The reaction [C5HF6O2]* + Mo(CO)6 → [C5HF6O2]Mo(CO)5* + CO at a full inhibitor layer of hexafluoroacetylacetone (enol) (bound by Hhfac + NH2* → C5HO2F6* + NH3; 1.7 per nm²) on amorphous Si3N4 with 4.3 NH2 and 4.3 NH per nm² (1.16 nm² cell, gas at 10 Pa) was studied in transition-state theory on ωB97M-V//r2SCAN+rVV10 (remark: not checked against measurements; its edge-sharing tetrahedra may be unusually reactive; one patch of a glass that a learned potential made; the slab has a lower form; with estimated vibrations), where its Arrhenius activation energy of the reaction from the adsorbed state at 250 °C equals 1.62 eV, its common logarithm of the forward reaction rate coefficient (per second, from the adsorbed state) at 250 °C equals -3.4, its log10(k_rev/s⁻¹) at 250 °C equals 7.7 and its log10 of the reaction probability at 250 °C equals -16.1. Within transition-state theory on optB88-vdW//r2SCAN+rVV10, the reaction HfCl4 → HfCl4* (between the inhibitors) at a full inhibitor layer of ethanol (bound by EtOH → C2H5O* + ½ H2; 6.7 per nm²), less one molecule per cell, on pristine TiN(100) (1.78 nm² slab cell, gas phase at 10 Pa) (remark: not checked against measurements; from a constrained structure, not a true saddle; the product can fall back, so it assumes a further step that takes 1 s; the top may be a constrained point on the way into the layer; with estimated vibrations) is found to have a log10 of the net rate per site in s⁻¹ at 150 °C, ignoring competing reactions of 3.2, a log10 of the net rate per site in s⁻¹ at 250 °C, ignoring competing reactions of 1.4 and a log10 of the net rate per site in s⁻¹ at 350 °C, ignoring competing reactions of -0.9. Within optB88-vdW//rev-vdW-DF2, the reaction Al(CH3CH(CH2)CH3)2(iPr-amd)* → Al(CH3CH(CH2)CH3)2* + iPr-amd* on Al-terminated θ-CuAl2(001) (iPr-amd: N,N'-diisopropylacetamidinate) (remark: the same calculation in rev-vdW-DF2 missed its lab check) is found to have an Ea from the adsorbed reactant of 0.35 eV and an energy of the activated complex relative to the reactant in the gas phase of -0.98 eV. a free pair of neutral neon and krypton atoms (lowest state found, impact parameter b = 0, vs. Ecm) was studied in scalar-relativistic r2SCAN (remark: this method missed its lab check on noble gases' repulsion below 80 eV), where its r_min(E = 1 eV) equals 2.205 Å, its r_min(E = 3 eV) equals 1.912 Å, its r_min(E = 10 eV) equals 1.568 Å, its r_min(E = 30 eV) equals 1.218 Å, its r_min(E = 100 eV) equals 0.898 Å and its r_min(E = 300 eV) equals 0.676 Å. Within DFT-r2SCAN, an O atom (bonded to 1 In, 1 Ga and 1 Zn at 1.87 to 2.14 Å) in amorphous InGaZnO4 generated with a cooling rate of 270 K/ps (defect-free quenched configuration #8) (remark: such values missed their lab check; a learned potential made the glass) is found to have a C_Q (e²qQ/h) of ¹⁷O of 5.24 MHz and an asymmetry parameter of the nuclear quadrupole interaction of 0.88. the SiH4 crystal (molecular crystal, space group P212121, 4 formula units per primitive cell, hypothetical packing copied from the Ge analogue) was studied in r2SCAN-D4//rev-vdW-DF2 (remark: the same calculation in rev-vdW-DF2 missed its lab check on differences between like compounds; the crystal has an imaginary mode), where its static-lattice sublimation energy equals 17.3 kJ/mol, its enthalpy of sublimation at 298 K equals 12.5 kJ/mol and its D4 dispersion correction to the static sublimation energy equals 10.6 kJ/mol. Within r2SCAN + T-matrix and Boltzmann transport, a cobalt-on-silicon substitution (Co_Si) in 3C-SiC (N_defect = 1e20 cm^-3, charge state +1, free-carrier scattering omitted) (remark: this method missed its lab check on dopants that give free carriers; may not be converged in the phonon mesh) is found to have a κ_lat at 300 K with the defects modeled as pure mass disorder of 310 W/mK. (dimethylamino)trimethylsilane adsorbed on 2×1-reconstructed Si(100) with both atoms of each dimer terminated by one H apiece (1.18 nm² slab cell, gas phase at 10 Pa) was studied in transition-state theory on HSE06-D3(BJ)//r2SCAN+rVV10 (remark: not checked against measurements), where its lg θeq for molecular adsorption at 250 °C, with no reactions considered equals -8.3. Within scalar-relativistic r2SCAN, a free pair of neutral fluorine and niobium atoms (CM-frame energies, classical scattering off the repulsive wall of the lowest electronic state found) (remark: not checked against measurements) is found to have a cross section for momentum transfer at an energy of 100 eV of 2.69 Å², a cross section for momentum transfer at an energy of 300 eV of 1.65 Å², a cross section for momentum transfer at an energy of 1000 eV of 0.845 Å² and a cross section for momentum transfer at an energy of 3000 eV of 0.384 Å². gaseous NiH(dmap) (name: (1-dimethylamino-2-propoxo)hydridonickel) was studied in ωB97M-V without VV10//ωB97X-D3(BJ), where its dipole moment μ equals 4.47 D. Within HSE06 on r2SCAN geometries, a Ga atom (with a share of the trapped electrons; neighbours O at 1.82, 1.94 and 1.96 Å; nearest metal Zn at 2.42 Å; 1.76 Å from the defect) at an O vacancy (charge 0; the missing O was bonded to 1 In, 1 Ga and 2 Zn; nearest metals Ga at 1.8 Å, Zn at 1.9 Å, Zn at 2.4 Å, In at 2.5 Å and In at 3.4 Å) in a-InGaZnO (In:Ga:Zn = 3:1:2) (remark: such values missed their lab check; a learned potential made the glass) is found to have a ⁷¹Ga C_Q of 21.2 MHz and an asymmetry parameter of the nuclear quadrupole interaction of 0.60. zinc blende AlN with Mg on 25% of the cation sites and Mo on 8.33% of the cation sites (stress-free, one quasi-random Al32Mg12Mo4N48 cell) was studied in r2SCAN+rVV10, where its mean atomic charge of Al from Bader analysis equals 2.48 e, its mean atomic charge of Mg from Bader analysis equals 1.69 e, its mean atomic charge of Mo from Bader analysis equals 2.25 e and its mean atomic charge of N from Bader analysis equals -2.27 e. Within ωB97X-D3(BJ), gaseous MoCl2(CO)2 (name: dicarbonyldichloromolybdenum) is found to have a Mo Hirshfeld charge of 0.52 e, a Hirshfeld net atomic charge on each chlorine of -0.23 e, a net Hirshfeld charge of each carbonyl (CO) ligand of -0.03 e, a net Hirshfeld spin population at the Mo site of 1.25, an integrated spin density on each Cl atom (Hirshfeld partitioning) of 0.17 and a Hirshfeld spin density on each carbonyl ligand of 0.20. Within PBE0-D3(BJ)//ωB97X-D3(BJ), the gas-phase dissociation BCl2(OtBu) → BCl2 + OtBu (remark: not checked against measurements) is found to have a BDE at 0 K of 5.60 eV. Within B2GP-PLYP-D3(BJ)//ωB97X-D3(BJ), the gas-phase dissociative electron attachment e⁻ + Se(OH)(OMe) → Se(OMe) + OH⁻ (remark: not checked against measurements) is found to have a thermochemical onset at 0 K of 1.07 eV. Within LAK, D022 TaNi3 (remark: not checked against measurements) is found to have a spin-summed Fermi surface area of 22.5 Å⁻², an average Fermi velocity of 5.16 ×10⁵ m/s and a N(EF) of 0.355 states/(eV atom).